a-InGaZnO4 at a low density of 4.75 g/cm³, Ga atom (neighbours O at 1.73, 1.79 and 1.81 Å; nearest metal Ga at 2.96 Å; 2.45 Å from the defect) at an O vacancy (charge +2; the missing O was bonded to 1 In and 1 Ga; nearest metals In at 2.4 Å, Ga at 2.5 Å, In at 3.0 Å, Ga at 3.3 Å and Zn at 3.3 Å); r2SCAN ΔSCF (remark: not checked against measurements; a learned potential made the glass; includes a lasting rearrangement of the glass; without the cell's charged background, about 0.2 eV higher per unit of positive charge); EB(Ga 2p) − ⟨EB(Ga 2p, defect-free film)⟩ 1.05 eV
am-Ga2O3, Ga atom (neighbours O at 1.82, 1.84, 1.89 and 2.02 Å; nearest metal Ga at 2.77 Å; 2.45 Å from the defect) at an O vacancy (charge +2; the missing O was bonded to 3 Ga; nearest metals Ga at 2.4 Å, Ga at 2.4 Å, Ga at 3.0 Å, Ga at 3.2 Å and Ga at 3.5 Å); r2SCAN ΔSCF (remark: not checked against measurements; a learned potential made the glass; includes a lasting rearrangement of the glass; without the cell's charged background, about 0.2 eV higher per unit of positive charge); EB(Ga 2p) − ⟨EB(Ga 2p, defect-free film)⟩ 0.78 eV